Simulation summary

compound & space group & functional & remark & ΔE_f [eV atom⁻¹] \\
\hline
Cr₃Co₄Zn intermetallic & R3̄m, no. 166 & GAM & doubtful: it includes the strain energy of another functional's geometry & 0.25 \\